{"formula": "high-temperature clinoenstatite (MgSiO3)", "sg": "C2/c, monoclinic", "xc": "rigid-ion Morse (force field)", "structural energy difference relative to the Ibam form [meV per atom]": -70.20}
{"formula": "Sr3SnTi2O9", "sg": "Cmmm, orthorhombic", "xc": "LDA+U", "calculated minimum direct band gap [eV]": 2.949}
{"formula": "MgH2O2", "case": "2D sheet", "xc": "PBEsol+U", "electron affinity χ [eV]": 1.13}
{"formula": "CsBiF6", "sg": "R-3, rhombohedral", "case": "-0.5% (0001) biaxial strain", "xc": "DFT (PBE)", "out-of-plane strain normal to (0001) [%]": 0.234}
{"formula": "GaS", "sg": "P63/mmc", "case": "started as wurtzite", "xc": "PBEsol+D3", "atomic volume [Å³ per atom]": 20.8}
{"formula": "NiCuAl3", "sg": "P3m1", "xc": "DFT (PBE)", "formation energy per atom [eV/atom]": -0.43}
{"formula": "Ga2AsSb", "sg": "P3m1", "xc": "DFT (PBE)", "atomic volume [Å³ per atom]": 26.9}
{"formula": "Sr2NI", "sg": "R-3m, rhombohedral", "xc": "SevenNet-0 (machine-learned potential)", "lowest ω_opt(Γ) (< 0 if imaginary) [1/cm]": 62.63}
{"formula": "BaLaAu10", "sg": "Pmmm, orthorhombic", "xc": "DFT (PBE)", "average DOS within approximately ±0.4 eV of the Fermi level [states/eV per atom]": 0.412}
{"formula": "MoSSe", "sg": "P3m1, trigonal", "case": "lattice fixed to that of HfSSe", "xc": "LDA (VWN)", "remark": "doubtful", "average DOS within approximately ±0.2 eV of the Fermi level [states/eV per atom]": 0.614}
{"formula": "SiGe", "sg": "P63/mmc, hexagonal", "xc": "DFT (r2SCAN)", "remark": "doubtful: it includes the strain energy of another functional's geometry", "formation energy per atom [eV/atom]": 0.47}
{"formula": "WTeMo2O12", "sg": "I4mm", "case": "+2% biaxial strain in the (001) plane", "xc": "DFT (PBE)", "out-of-plane strain normal to (001) [%]": -0.478}
{"formula": "CoNiGeSi", "sg": "Pmm2, orthorhombic", "case": "ε = -2.25% along [100], all other strain components zero", "xc": "DFT (PBEsol)", "average DOS within approximately ±0.4 eV of the Fermi level [states/eV per atom]": 0.428, "spin polarisation near the Fermi level [%]": -20.27, "maximum local spin moment [μ_B]": 0.475, "strain energy [meV per atom]": 4.141, "uniaxial stress (tension positive) [GPa]": -4.952}
{"formula": "Ta3Si4C5Ge2", "sg": "Cm, monoclinic", "xc": "DFT (r2SCAN)", "atomic volume [Å³ per atom]": 13.7}
{"formula": "In4PAs2Sb", "sg": "P3m1, trigonal", "xc": "GFN1-xTB (tight binding)", "remark": "without LO-TO splitting", "highest optical phonon frequency at Γ [1/cm]": 327}
{"formula": "SnSiGe", "sg": "Cm", "case": "+1.6% biaxial strain in the (100) plane", "xc": "SevenNet-l3i5 (machine-learned potential)", "atomic volume [Å³ per atom]": 26.4}
{"formula": "Ag3CuI4", "sg": "P-43m, cubic", "case": "+0.8% (110) biaxial strain", "xc": "DFT (PBE)", "effective mass of electrons [m_e]": 0.17}
{"formula": "BaAl2ZrO6", "sg": "R32, rhombohedral", "case": "at 3 gigapascals", "xc": "HSE06@PBE", "calculated minimum direct band gap [eV]": 5.083}
{"formula": "SbSI", "sg": "Pnma, orthorhombic", "case": "under +3% shear between [010] and [100]", "xc": "DFT-LDA", "harmonic mean of the directional hole effective masses [m_e]": 0.421, "strain energy [meV per atom]": 1.060, "tangential stress [GPa]": 0.407}
{"formula": "Mo4SSeTe6", "sg": "Pm, monoclinic", "case": "under uniaxial strain of +1% in the [010] direction", "xc": "r²SCAN+D3(BJ)", "distance from molybdenum to the furthest atom in its first coordination sphere [Å]": 2.726, "average transverse strain [%]": -0.205}
{"formula": "CaCuSe2", "sg": "P4/mmm", "xc": "WC", "atomic volume [Å³ per atom]": 22.1}
{"formula": "In3GaP4", "sg": "Cm", "case": "+0.5% uniaxial strain along [001]", "xc": "DFT (r2SCAN)", "atomic volume [Å³ per atom]": 24.4}
{"formula": "Li2Ca4HgCd", "sg": "R-3m, rhombohedral", "xc": "DFT (PBEsol)", "average DOS within approximately ±0.2 eV of the Fermi level [states/eV per atom]": 0.941}
{"formula": "LiNbO3", "sg": "C2/m, monoclinic", "case": "under uniaxial strain of +0.5% in the [010] direction", "xc": "r²SCAN+rVV10", "strain energy [meV per atom]": 0.146, "uniaxial stress (tension positive) [GPa]": 0.819}